Computed values

According to DFT (PBE), the marcasite iron ditelluride (010) surface (thickness t = 18.8 Å) (remark: doubtful) has a mean distance to the nearest neighbour of 2.524 Å, a distance between the film's outermost nuclei of 17.59 Å and a shortest distance between two atoms of 2.427 Å.
According to DFT (r2SCAN), the ClFLi2 (110) surface (space group P4/mmm) (thickness t = 21.2 Å) has a mean distance to the nearest neighbour of 2.110 Å, a distance between the film's outermost nuclei of 20.61 Å and a shortest distance between two atoms of 1.789 Å.
At the PBE+D3(BJ) level, a free-standing 2D crystal of GaInS2 (space group R3m) (number of layers: 1) shows a mean distance to the nearest neighbour of 2.444 Å, a height between the outermost atoms of 4.950 Å and a lattice constant a of 3.721 Å.
According to DFT (PBE), the (10-10) surface of Ir3CuCo2Al6 (space group P-3m1) (7.3 Å film) has a mean distance to the nearest neighbour of 2.477 Å, a distance between the film's outermost nuclei of 6.437 Å and a shortest distance between two atoms of 2.395 Å.
According to DFT (PBEsol), the NiPdSi (10-10) surface (space group P-62m) (thickness t = 10.6 Å) has a mean distance to the nearest neighbour of 2.329 Å, a distance between the film's outermost nuclei of 9.181 Å and a shortest distance between two atoms of 2.268 Å.
According to DFT (PBE), the (010) surface of Ba2LaNbO6 (space group C2/m) (9.2 Å film) has a mean distance to the nearest neighbour of 2.171 Å, a distance between the film's outermost nuclei of 8.655 Å and a shortest distance between two atoms of 1.859 Å.
According to DFT (PBEsol), the Ge2Si2TiV (100) surface (space group C2) (thickness t = 6.3 Å) has a mean distance to the nearest neighbour of 2.509 Å, a distance between the film's outermost nuclei of 4.519 Å and a shortest distance between two atoms of 2.408 Å.
According to rVV10, a free-standing 2D crystal of O4Pb3Sn (space group I4mm) (layer count 2) has a mean distance to the nearest neighbour of 2.294 Å, a height between the outermost atoms of 7.579 Å and a mean spacing of the layers of 5.105 Å.